Compound, System, Theory, Remark, Result
"InGaZnO₄ (amorphous, quench rate = 3 K/ps)", "Ga atom (bonded to 4 O; 2.46 Å from the defect) at an O vacancy holding two H (charge +2; as one H on metal and a hydroxyl; the missing O was bonded to 2 In, 1 Ga and 1 Zn; nearest metals Ga at 1.9 Å, Zn at 2.1 Å, In at 2.3 Å, In at 2.5 Å and Zn at 3.3 Å)", r²SCAN, such values missed their lab check; a learned potential made the glass, ⁷¹Ga C_Q 19.3 MHz; asymmetry parameter η of the electric field gradient tensor 0.21
"SiOCH, modeled as methylated amorphous SiO₂ with 2.8 Si-CH₃ and 1.4 OH per nm²", "tetrakis(dimethylamido)zirconium adsorbed, 1.45 nm² periodic slab, gas held at 10 Pa", transition-state theory on HSE06-D3(BJ)//r2SCAN+rVV10, not checked against measurements; one patch of a glass that a learned potential made; the slab may have a lower form, "log10 θ_mol,eq (fractional, non-reactive) at 250 °C -7.4"